DFT results

oxygen (Cmme) by DFT (LDA) => calculated E$_{gap}$ 0.9 eV